Computed values

Crystal, Case, Functional, Remark, Result
low-density amorphous structure of InGaZnO4 at 5.24 grams per cubic centimetre, "O atom (neighbours Ga at 1.88 Å (which has 4 O), Zn at 1.92 Å (4 O), Ga at 1.94 Å (4 O), Ga at 2.34 Å (5 O); 2.44 Å from the defect) at an O vacancy holding two H (charge +1; as two H on metals; the missing O was bonded to 2 In and 2 Zn; nearest metals In at 2.0 Å, In at 2.2 Å, Zn at 2.2 Å, Zn at 2.3 Å and Ga at 3.4 Å)", r²SCAN, a learned potential made the glass; this form is never the stable one in HSE06, isotropic ¹⁷O hyperfine coupling -21.1 MHz; principal ¹⁷O hyperfine value (smallest in size) -4.9 MHz; principal ¹⁷O hyperfine value (middle in size) -5.4 MHz; principal ¹⁷O hyperfine value (largest in size) -52.9 MHz
(101) surface of α-cristobalite SiO2 with a single-silanol density of 4.9 nm⁻², "etch step (*O)3SiCl + HCl(g) → (*O)2SiCl2 + *OH (HCl breaking the Si-O back bond), in-plane cell area of 1.63 nm²", transition-state theory on r2SCAN+rVV10, this method missed its lab check on barriers, "log10 of the rate of crossing the barrier in s⁻¹ (from the gas at 1 Torr, per free site, 25 °C) -22.6; log10 of the rate of crossing the barrier in s⁻¹ (from the gas at 1 Torr, per free site, 250 °C) -12.1; log10 of the rate of crossing the barrier in s⁻¹ (from the gas at 1 Torr, per free site, 600 °C) -6.3; log10 of the rate constant of crossing the barrier in s⁻¹ (from the adsorbed state, 25 °C) -18.0; log10 of the rate constant of crossing the barrier in s⁻¹ (from the adsorbed state, 250 °C) -5.2; log10 of the rate constant of crossing the barrier in s⁻¹ (from the adsorbed state, 600 °C) 1.6"